ZrNi2In (P63/mmc, hexagonal); MACE-MPA-0 (machine-learned potential) (remark: without LO-TO splitting); highest-frequency Γ mode without LO–TO splitting 212 1/cm
Sr2ZnTe2F2 (P-4m2, tetragonal), +2.4% equibiaxial strain in (100); PBEsol; theoretical bandgap 1.42 eV